a free-standing (010) film of 6 cation layers cut from polar orthorhombic (Pca21) Hf0.5Zr0.5O2, polar axis c, Hf and Zr in alternate planes, 1×2 cell, bare by r2SCAN+rVV10 (remark: not checked against measurements; it may have no barrier to the lower form; only metastable) → bulk-normalized polar displacement at the slab center (component along the bulk polarization) 51 %, absolute in-plane polar displacement of the cations with respect to the anions at mid-film 0.148 Å, size of the out-of-plane polar shift between the cation and anion sublattices in the middle of the film 0.003 Å
unsupported w-ZnO(0001) film (P6_3mc, 6 cation layers), 2×2 cell, with 1 × (NH2⁻ added on the positive face and H⁺ added on the negative face) per 36 Å² cell by r2SCAN+rVV10 (remark: not checked against measurements) → bulk-normalized polar displacement at the slab center (component along the bulk polarization) 76 %, absolute in-plane polar displacement of the cations with respect to the anions at mid-film 0.003 Å, relative cation–anion displacement at the centre of the film (positive for cations shifted towards the positive surface) 0.472 Å